First-principles data

compound  symmetry  system  functional  theoretical Eg (direct) [eV]  experiment
MgFBr  P63/mmc, #194  uniaxially strained by -1.2% along [1-100]  LAK  4.638  -
Sc3Ga2N5  R-3m  -  PBE  1.612  -
wurtzite CdSe  P63mc  -  PBE0  2.091  band gap = 1.8 eV (0 K)
HfSi2N4  Cc, #9  -  r2SCAN  2.542  -
Ga2SeS  P63mc, #186  uniaxially strained by +2% along [1-100]  PBE+D3  0.834  -
VCoSi  F-43m, #216  (001)-plane biaxial strain: -1%  WC  0.915  -
GeSiO4  Cmmm, #65  (001)-plane biaxial strain: +3%  PBE0@PBE  5.436  -
SiGe  P63mc, #186  -  PBE0  1.672  -
CsO3Cl  Pnma, #62  -  HSE06@PBE  7.321  -
GaN  P63/mmc  at 4.5 GPa  HSE06@PBE  2.785  GaN (2H, P63mc) at ambient pressure: band gap = 3.39 eV (300 K)
TiGe2O6  C222, #21  P = 5 GPa  PBEsol  4.321  -
rutile GeO2  -  -  r²SCAN+rVV10  1.828  band gap = 4.68 eV (rutile)
AgGaSeTe  Cc, #9  (001)-plane biaxial strain: -2.4%  PW91  0.327  -
LaLuO3  P3m1, #156  (0001)-plane biaxial strain: +1%  HSE06@PBE  5.989  unstrained LaLuO3 (perovskite, Pnma): optical gap = 5.6 eV
Li2SeO4  Cmcm  -  PBEsol  3.681  -
CsCl-type CsAu  -  -  r2SCAN  2.181  -